With HISS+SOC, we obtain for Al3CuNiPdZr2Hf in Pm, no. 6 (remark: doubtful: it includes the strain energy of another functional's geometry) a ΔE_mix vs. P-6 Zr3PdNiCuAl3 and P-6 Hf3PdNiCuAl3 of -1.436 meV atom⁻¹.